Calculations on a Zn atom (bonded to 4 O; to 5 O without the defect; 2.81 Å from the defect) at interstitial H (charge -1; as H on metal; nearest metals In at 1.9 Å, In at 2.0 Å, Zn at 2.8 Å, In at 2.9 Å and Ga at 3.2 Å) in amorphous 1:4:1 indium-gallium-zinc oxide with HSE06 on r²SCAN geometries (remark: such values missed their lab check; a learned potential made the glass; usually not the lowest form at this charge) yield a ⁶⁷Zn quadrupolar coupling constant C_Q of 23.8 MHz.

Calculations on gaseous WOCl4(OH2)⁻ (doublet, anion of: aquatetrachlorooxotungsten) with ωB97X-D3(BJ) yield a shortest central atom–ligand distance d(W–O) of 1.672 Å, a longest center-to-ligand W–O distance of 2.484 Å, a shortest central atom–ligand distance d(W–Cl) of 2.357 Å, a longest center-to-ligand W–Cl distance of 2.405 Å, a narrowest Cl–W–Cl angle of 87 ° and a max. bond angle Cl-W-Cl of 158 °.

Calculations on a shorted FeCAP made of (001)-oriented Pca21 ZrO₂ and Pt(111) electrodes (8 cation planes thick, fcc Pt strained to fit the film, abrupt single-domain model, polarization counted from cubic fluorite, planes counted from the interface that the polarization points away from) with r²SCAN+rVV10 (remark: not checked against measurements; the electrode is strained by up to 5.3%; an electrode reconstructed) yield a cation–anion polar displacement along the film normal in cation plane 2 of 0.30 Å, a cation–anion polar displacement along the film normal in cation plane 3 of 0.31 Å, a cation–anion polar displacement along the film normal in cation plane 4 of 0.31 Å, a cation–anion polar displacement along the film normal in cation plane 5 of 0.31 Å, a cation–anion polar displacement along the film normal in cation plane 6 of 0.32 Å and a cation–anion polar displacement along the film normal in cation plane 7 of 0.34 Å.

Calculations on the gas-phase dissociative electron attachment e⁻ + Rh(EtCp)(C2H4)2 → Rh(C2H4)2 + EtCp⁻ with ωB97M-V//ωB97X-D3(BJ) (remark: not checked against measurements) yield a thermochemical reaction threshold ΔE(0 K) of 1.68 eV.

With PBE0-D3(BJ)//ωB97X-D3(BJ), we obtain for the gas-phase ion-pair formation e⁻ + MgCl(OMe) → Mg(OMe)⁺ + Cl⁻ + e⁻ (remark: not checked against measurements) a thermochemical reaction threshold ΔE(0 K) of 8.63 eV.

With r2SCAN, we obtain for the nitrogen-on-oxygen substitutional defect in amorphous indium-gallium-zinc oxide (In:Ga:Zn molar ratio of 5:1:6) (charge +1, as N bonded to an O, with O bonded to Zn at 2.07 Å, In at 2.11 Å, and N bonded to Ga at 1.93 Å, Zn at 1.97 Å, Zn at 2.20 Å) (remark: a learned potential made the glass) a R_O-N of 1.527 Å, a largest harmonic vibrational wavenumber with only the defect atoms free to move of 756 cm⁻¹, a Bader charge on that O atom of -0.89 e and a Bader charge on that N atom of -0.88 e.

With scalar-relativistic CCSD(T), we obtain for the fluorine–tantalum neutral-atom pair in isolation (zero of energy at infinitely separated atoms, lowest electronic state obtained) (remark: not checked against measurements; lacks spin-orbit coupling, which matters here) a pair interaction energy at an interatomic distance of 1.4 Å of 0.113 eV and a pair interaction energy at an interatomic distance of 1.5 Å of -3.251 eV.

Calculations on Na on Si's site in zinc-blende GeSi (F-43m) with DD-RSH-CAM (remark: a further charge may be stable) yield a maximum stable charge state, q_max of 1 e and a minimum stable charge state of -2 e.

With HSE06 on r²SCAN geometries, we obtain for a Zn atom (neighbours O at 1.92, 2.04, 2.08 and 2.11 Å; nearest metal Zn at 2.76 Å; 1.85 Å from the defect) at an O vacancy (charge +1; the missing O was bonded to 4 Zn; nearest metals Zn at 1.8 Å, Zn at 1.9 Å, Zn at 2.0 Å, Zn at 3.0 Å and Zn at 3.3 Å) in amorphous In-Ga-Zn oxide (In:Ga:Zn = 1:1:4) (remark: a learned potential made the glass; it may ionize in a larger cell; this form is never the stable one in HSE06) a s-orbital spin population in the atom's PAW sphere of 0.008 electrons, a p-orbital spin population in the atom's PAW sphere of 0.009 electrons and a d spin density integrated over the atom's PAW sphere of 0.009 electrons.

With r²SCAN+rVV10, we obtain for a shorted capacitor of polar (Pca21) HfO2 (001) between B-ended ZrB2(0001) electrodes (8 cation planes thick, AlB2-type ZrB2 strained to fit the film, abrupt single-domain model, polarization counted from cubic fluorite, planes counted from the interface that the polarization points away from) (remark: not checked against measurements) a layer-projected DOS at the Fermi energy, cation layer 1 of 0.045 per eV per cation, a layer-projected DOS at the Fermi energy, cation layer 2 of 0.0016 per eV per cation, a layer-projected DOS at the Fermi energy, cation layer 3 of 9.1e-05 per eV per cation, a layer-projected DOS at the Fermi energy, cation layer 4 of 1e-05 per eV per cation, a layer-projected DOS at the Fermi energy, cation layer 5 of 2e-05 per eV per cation and a layer-projected DOS at the Fermi energy, cation layer 6 of 0.00024 per eV per cation.

With r²SCAN+rVV10, we obtain for Cl on the bare amorphous InGaZnO₄ surface (adsorbate surface density 0.86 × 10¹⁸ m⁻²) (remark: the gap nearly closes, so it's sensitive to the cell and method; one small patch, and a learned potential made the glass) an adsorbate net charge from Bader analysis of -0.61 e, a vacuum level shift upon adsorption of 0.16 eV and a magnitude of the net Hirshfeld spin moment on the adsorbate of 0.00 Bohr magnetons.

With r²SCAN+rVV10, we obtain for the (0001) surface of wurtzite (P63mc) AlN (with water at a chemical potential of -1.0 eV from a free molecule's energy at 0 K, lowest termination found, mean of both sides, with OH⁻ added on the polarization's positive face and H⁺ added on its negative one) (remark: this method missed its lab check) a surface energy of 0.70 J/m².

With r²SCAN+rVV10//rev-vdW-DF2, we obtain for CHCCHCHCHCHO(a) → CHCCHCCHCHO(a) + H(a) on the Ru(0001) facet (remark: not checked against measurements) a reaction energy with each species adsorbed separately of -0.40 eV.

Calculations on Lu₂Mo₂C₃ (C2/m) (r2SCAN-relaxed structure, b < c < a) with PBEsol + Boltzmann transport with a constant mean free path (remark: the same calculation in r2SCAN missed its lab check; the mean Hall coefficient's sign depends on the scattering that is assumed; so anisotropic that a polycrystal's value can lie far from the mean) yield a direction-averaged ordinary low-field Hall coefficient RH at 295 K (negative for electrons) of 0.828 ×10⁻¹⁰ m³/C.

With ωB97M-V//ωB97X-D3(BJ), we obtain for electron-impact polar dissociation of BiCl gas to Cl⁻ + Bi⁺ (remark: not checked against measurements; an atom's spin-orbit lowering may be too small) a thermochemical reaction threshold ΔE(0 K) of 6.76 eV.

Calculations on the reaction Al(CH3)I2* → Al(CH3)I* + I* on Mo(321) with rev-vdW-DF2 (remark: this method missed its lab check; no saddle, as the path falls straight to the products; a reactant or product has no intact minimum) yield a barrier along the proposed path, relative to the gas-phase reactant of -3.02 eV.

With r²SCAN+rVV10, we obtain for As-doped wurtzite Al₀.₇₅Sc₀.₂₅N (4.17% anion substitution) (zero stress, one Al₃₆Sc₁₂N₄₆As₂ special quasirandom structure (SQS), single-domain) an e33^clamped-ion of -0.49 C/m², an internal-strain contribution to the piezoelectric constant e33 of 2.47 C/m² and a clamped-ion elastic modulus C33 of 387 GPa.

With rev-vdW-DF2, we obtain for Co/Si-terminated CoSi(100) with adsorbed SiI (remark: some starts fell apart, so it may be short-lived) a q_ads (Bader) of -0.01 e, a ΔWF on adsorption, 1.17 nm² per adsorbate of 0.18 eV and a wavenumber of the stiffest harmonic adsorbate mode of 256 cm⁻¹.

Calculations on tBuCOOH adsorbed on hydroxylated monoclinic ZrO2(-111), with 4.5 bridging OH per nm² (coverage 0.75 per nm², reacted: split into C5H9O2 (on Zr) and H (on O), 1 O-H bond opened) with r²SCAN+rVV10 (remark: not checked against measurements; other products may be lower) yield a reactive adsorption energy from the gas (negative if exothermic) of -1.91 eV.

With HSE06 (relaxed in HSE06), we obtain for interstitial hydrogen in amorphous indium zinc oxide (In:Zn = 5:1) (remark: a learned potential made the glass; not checked against measurements; the RPA puts such levels lower in energy) a standard deviation among samples of the +1/-1 charge-state transition level, taking the energetically most favourable site for each charge and only hydridic H at charge -1 of 0.06 eV.

Calculations on interstitial N at the intrinsic stacking fault on (111) in Ag (Fm-3m) with r²SCAN (VASP) yield a net atomic charge of N from Bader analysis, lowest-energy site in the fault of -1.0 e, a minimum N–Ag separation for the most stable site within the fault of 2.204 Å, a QTAIM charge of N at a site remote from the fault of -1.0 e, a d_min(N–Ag) far from the fault of 2.203 Å and a relaxation volume at a bulk-like site far from the fault plane of 11.5 Å³.

Calculations on wurtzite AlN co-doped with Ca (4.17% of cation sites) and Ge (4.17% of cation sites) (σ = 0, single SQS configuration, Al₄₄Ca₂Ge₂N₄₈) with r²SCAN+rVV10 yield a mass density of 3.391 g/cm^3, an effective IR-active phonon frequency for E ⊥ c of 656 cm⁻¹ and an effective polar phonon frequency parallel to c of 599 cm⁻¹.

Calculations on the gas-phase reaction [Mg(NHMe)2]2 → 2 Mg(NHMe)2 with a collision-limit estimate on ωB97M(2)//PBE0-D3(BJ) (remark: not checked against measurements) yield a log10(k∞,max/s⁻¹) at 200 °C of -8.4, a log10(k∞,max/s⁻¹) at 300 °C of -3.5 and a log10(k∞,max/s⁻¹) at 400 °C of 0.0.

With r2SCAN, we obtain for Mo on B's site in BN (F-43m) (remark: the spin is unsure) a m_loc(Mo), q = 0, PAW-sphere projection of 0.85 Bohr magnetons.

With PBE0-D3(BJ)//ωB97X-D3(BJ), we obtain for the gas-phase dissociation As(OMe)3 → As(OMe)2 + OCH3 (remark: not checked against measurements) an energy required to break the bond at T = 0 K of 3.11 eV.

Calculations on the rubidium–palladium neutral-atom pair in isolation (energies in the center-of-mass system, collision at zero impact parameter, lowest state found) with scalar-relativistic LDA (remark: not checked against measurements) yield a r_min at 1000 eV of 0.664 Å and a r_min at 3000 eV of 0.4709 Å.

With r²SCAN+rVV10, we obtain for N₂H₄/wz-ZnO(10-10), hydroxylated (terminal OH: 3.0 nm⁻², bridging OH: 3.0 nm⁻², H₂O: 3.0 nm⁻²) (molecular adsorbate, areal density 0.75 nm⁻²) (remark: not checked against measurements) an adsorption energy (negative if bound) of -0.80 eV.

With r²SCAN+rVV10//rev-vdW-DF2, we obtain for the reaction 3 IrF6(g) + 19/6 Si3H8(g) → Ir3Si5(s) + 9/2 SiF4(g) + 38/3 H2(g) (remark: this method missed its lab check, putting depositions too far uphill) a reaction energy (electronic) of -49.36 eV, a ΔrG at 200 °C, pi = 1 bar for every gas of -54.74 eV, a ΔrG at 300 °C, pi = 1 bar for every gas of -55.76 eV and a ΔrG at 400 °C, pi = 1 bar for every gas of -56.79 eV.

With r²SCAN+rVV10, we obtain for Mo adatom on a free-standing 1H-WSe₂ monolayer with a V_Se2 column vacancy (top and bottom Se of the same column missing) (at its adsorption site) (remark: this method missed its lab check) a vertical distance from the sheet midplane of 1.55 Å.

Calculations on anatase-phase TiO₂ in which 4 Ga and 4 Sb replace Ti atoms in a cell of 8 formula units (lowest-energy configuration in the search, zero-stress geometry, symmetry P2/c, a ≤ b along the parent anatase axes) with PBEsol on r²SCAN+rVV10 geometries (remark: this method missed its lab check) yield an a-axis high-frequency permittivity ε∞ of 4.11, a high-frequency relative permittivity ε∞ in the b direction of 4.11 and a high-frequency dielectric constant along c of 4.16.

Calculations on AgTaO₃ (R-3c) with r²SCAN+rVV10 with PBEsol's Born charges and ε∞ (remark: this method missed its lab check; the soft mode is very sensitive to the pseudopotentials) yield a static k value (at 0 K) of 221.0.

With B2GP-PLYP-D3(BJ)//ωB97X-D3(BJ), we obtain for the gas-phase reaction e + AlH₂(OSiH₃) → AlH₂ + SiH₃O⁺ + 2e with rearrangement of the cation (remark: not checked against measurements) a thermochemical reaction threshold ΔE(0 K) of 11.99 eV.